{"formula": "HexSH adsorbed on amorphous SiO2 with 4.1 F per nm²", "case": "coverage 0.69 per nm², intact", "xc": "rev-vdW-DF2//r2SCAN+rVV10", "remark": "not checked against measurements; one small patch, and a learned potential made the glass; the surface is metastable, as it has a lower form", "adsorption energy (negative if bound) [eV]": -0.57}